First-principles data

## Hf4Zn2O in C2/m
r2SCAN meta-GGA results
magnetization M: 0.00 Bohr magnetons per atom

## CaO₆Pb₂Sr in Pmc2₁, No. 26
r2SCAN meta-GGA results
magnetization M: 0.00 Bohr magnetons per atom

## Ba3Ag3Zn in Cmcm
r2SCAN meta-GGA results
magnetization M: 0.00 Bohr magnetons per atom

## Al₇Cu₁₆Zr₆ in Fm3̄m, No. 225
r2SCAN meta-GGA results
magnetization M: 0.00 Bohr magnetons per atom

## ErCoRu in Imma
r2SCAN meta-GGA results
remark: 4f moments left out
magnetization M: 0.00 Bohr magnetons per atom

## AlGeV₆ in P4/mmm, No. 123
r2SCAN meta-GGA results
magnetization M: 0.00 Bohr magnetons per atom

## Ca₂PbSnTe₄ in P4/mmm, No. 123
r2SCAN+rVV10 results
magnetization M: 0.00 Bohr magnetons per atom

## ZrW4O12 in I4/mmm
r2SCAN+rVV10 results
magnetization M: 0.00 Bohr magnetons per atom